amorphous mixed oxide of indium, gallium and zinc in the atomic proportions 1:3:6, In atom (bonded to 5 O; 3.47 Å from the defect) at interstitial H (charge +1; as a hydroxyl; nearest metals Zn at 2.3 Å, Ga at 2.5 Å, Ga at 2.6 Å, Zn at 2.7 Å and Ga at 3.1 Å) | HSE06 on r²SCAN geometries (remark: such values missed their lab check, which had only other elements; a learned potential made the glass) | nuclear quadrupole interaction constant C_Q(¹¹⁵In) 267 MHz
the reaction Al(CH3CH(CH2)CH3)(iPr-amd)* → Al(CH3CH(CH2)CH3)* + iPr-amd* on Al-terminated Ni2Al3(10-11), iPr-amd: N,N'-diisopropylacetamidinate | rev-vdW-DF2 | stretched Al-N bond length in the TS geometry (bond breaking) 2.78 Å | TS imaginary mode frequency with a frozen slab (absolute value) 54 cm⁻¹ | q_Bader(ads) at the TS -1.31 e | zero-point vibrational energy correction to the forward reaction barrier 0.02 eV
aqueous [Cu(C4H5NO4)(H2O)2]/[Cu(C4H5NO4)(H2O)]⁻ couple with release of H2O, ligand, in any protonation state: L-aspartate | PBE0-D3(BJ)/SMD//B3LYP-D4 with 12 explicit outer waters (remark: the method's mean absolute error on like measurements is 0.19 V) | standard reduction potential vs. SHE -0.07 V
monoclinic ZrO2 in P2_1/c, H_i-Sc_Zr, charge +1, spin 1/2, about C1 symmetry, nucleus: O with 3 Zr at 2.06 to 2.15 Å, 2.74 Å from the atom with the most spin | hybrid DFT (HSE06) (remark: a lower, rearranged state exists) | isotropic ¹⁷O hyperfine constant A_iso -5.04 MHz | electron–nuclear dipolar coupling constant T for ¹⁷O (A∥ = A_iso + 2T) -6.60 MHz | ¹⁷O quadrupole coupling constant 0.69 MHz | EFG asymmetry parameter η 0.89 | site spin magnetisation (Voronoi-cell integration) 0.036 electrons | integrated s spin density inside the atomic PAW sphere 0.001 electrons
amorphous mixed oxide of indium, gallium and zinc in the atomic proportions 2:1:2, O atom (bonded to 2 In and 1 Zn; 3.12 Å from the defect) at an O vacancy with one H 3.5 Å away (charge -1; as H on metal; the missing O was bonded to 1 In, 1 Ga and 1 Zn; the metals nearest to the vacant site are Zn at 1.7 Å, In at 1.9 Å, In at 2.4 Å, Zn at 3.3 Å and In at 3.4 Å) | HSE06 on r²SCAN geometries (remark: such values missed their lab check; a learned potential made the glass; it may ionize in a larger cell; metals trap two of the electrons, and in HSE06 such forms are almost never as stable as charge +1) | ¹⁷O C_Q 3.13 MHz
Si(111), with one Cl on each top Si atom, recoil ejection of Cl from the surface, kick 50° from the outward normal at a random open azimuth to the Cl atom, which has 1 Cl-Si bond to the surface and is outermost, 1.15 nm² cell at 0 K, one trajectory after a recoil of 6.139 eV | r²SCAN molecular dynamics | peak retarding force on the recoiling chlorine atom 2.64 eV/Å | vertical rise Δz of Cl at maximum force 0.43 Å | outgoing angle θ_out measured from the normal as the Cl gets clear of the surface 43 ° | in-plane kinetic energy of Cl on leaving the surface 0.42 eV | kinetic energy of the substrate when Cl clears the surface 0.74 eV | max atomic displacement (slab atoms, at the time of Cl escape) 0.65 Å
the reaction CHNC* → CH* + CN* on Sc/Si-terminated ScSi(010) (axes c < a < b) | RPBE//rev-vdW-DF2 (remark: not checked against measurements) | ΔEr (each adsorbed species calculated separately) -1.15 eV
W(110) with 14.2 F atoms per nm² coadsorbed with a pre-existing (2×1) half monolayer of O in three-fold hollow sites, 1.13 nm² cell | r²SCAN+rVV10 (remark: a rebuilt layer, which a real surface needn't reach) | average Bader charge on added F atoms coordinated to 1 W -0.59 e | average F-W distance for added F with 1 bonded W neighbors 1.845 Å